DFT results

ωB97M-V/C-PCM//B3LYP-D4 run on the aqueous cleavage of the Si-Br bond of Si(SiH3)3-Br (a cluster model of silicon after a halogen's etch) by acid hydrolysis with H3O⁺, 3 further explicit waters, etchant at 1 mol/L, associative path (remark: this method missed its lab check; no saddle was found, so a constrained structure stands in for it; probably too high, as the hydronium must stay beside the bond) finished: G(TS1) − G(separated reactants) for Si–O formation at 25 °C = 74.5 kJ/mol, Gibbs free energy ΔG at 25 °C of the second transition state, in which the Si–Br bond breaks and H is transferred, referenced to infinitely separated reactants = 95.9 kJ/mol
r2SCAN-D4/SMD//B3LYP-D4 run on the aqueous cleavage of the Si-N bond of SiF3-NH2 (a cluster model of silicon nitride) by H3PO4, 3 further explicit waters, etchant at 1 mol/L, associative path (remark: this method missed its lab check; no saddle was found, so a constrained structure stands in for it) finished: G(TS1) − G(separated reactants) for Si–O formation at 25 °C = 23.9 kJ/mol
ωB97M-V/SMD//B3LYP-D4 run on the aqueous oxidation of the Ge-Si bond of Ge(GeH3)2(OH)-SiH3 (a cluster model of SiGe) by peracetic acid, 3 further explicit waters, etchant at 1 mol/L, multistep oxidation (remark: this method missed its lab check; the vibrations don't confirm a saddle) finished: G(TS1) − G(separated reactants) for Si–O formation at 25 °C = 72.3 kJ/mol
ωB97M-V/C-PCM//B3LYP-D4 run on Zn-O bond-breaking reaction between H3PO4 and Zn(OH)(H2O)2-OZn(OH)(H2O)2 in water (model cluster for oxides of In, Ga, Zn or Sn, including IGZO and ITO), extra explicit waters: 3, etchant: 1 M, path: new group binds to the metal first (remark: this method missed its lab check; in ωB97M-V/SMD it lies below a neighboring minimum, so is no barrier from that side; includes the metal's uptake of water; the metal may hold too few waters; forms with a further bridge, which can be much lower, were left out) finished: G(TS1) − G(separated reactants) for Zn–O formation at 25 °C = -59.8 kJ/mol